Computed values

## AlBC (P-6m2)
DFT (PBEsol) results
formation energy: 0.2 eV/atom

## WMoS₃O (Imma, No. 74)
r2SCAN meta-GGA results
formation energy: -0.7 eV/atom

## InGa₂As₂P (P3m1, No. 156)
DFT (PBEsol) results
formation energy: -0.2 eV/atom

## ordered Hf₀.₅Zr₀.₅O₂ (Cmmm, No. 65)
DFT-LDA results
remark: doubtful: it includes the strain energy of another functional's geometry
formation energy: -3.8 eV/atom

## ordered PtGe₀.₁₂₅Si₀.₈₇₅ (Pm, No. 6)
DFT (PBE) results
remark: doubtful: it includes the strain energy of another functional's geometry
formation energy: -0.6 eV/atom

## Ge2Ga2S5 (P-3m1)
PET-OMat-S (machine-learned potential) results
remark: doubtful: it includes the strain energy of another functional's geometry
formation energy: -0.4 eV/atom

## W₃HfSi₅ (Cm, No. 8)
TPSS results
remark: doubtful: it includes the strain energy of another functional's geometry
formation energy: -0.3 eV/atom

## Al₃As₂Sb (P3m1, No. 156)
DFT (PBEsol) results
formation energy: -0.3 eV/atom

## ordered Sr₀.₅Ca₀.₅RuO₃ (I-42m, No. 121)
SCAN results
remark: doubtful: it includes the strain energy of another functional's geometry
formation energy: -2.0 eV/atom

## ordered Ta₀.₅Nb₀.₅N (P-6m2, No. 187), P-6m2 configuration, 25% heteroatomic pairs
DFT (PBEsol) results
formation energy: -1.3 eV/atom

## PtAuSn₈ (C222, No. 21)
DFT (PBE) results
formation energy: -0.2 eV/atom

## Ti₃Mo₃C₄Si₂ (P3m1, No. 156)
r2SCAN meta-GGA results
remark: doubtful: it includes the strain energy of another functional's geometry
formation energy: -0.5 eV/atom

## ordered Cd₀.₅Mg₀.₅Se (P3m1, No. 156)
PBEsol+D3(BJ) results
formation energy: -0.8 eV/atom

## ordered In₀.₂₅Ga₀.₇₅Te (P3m1, No. 156)
DFT-LDA results
formation energy: -0.3 eV/atom

## Ga₃Pb₂S₂ (R-3m, No. 166)
DFT-LDA results
formation energy: -0.1 eV/atom

## Sr₂RuPbO₆ (I4/m, No. 87)
LAK results
remark: doubtful: it includes the strain energy of another functional's geometry
formation energy: -2.0 eV/atom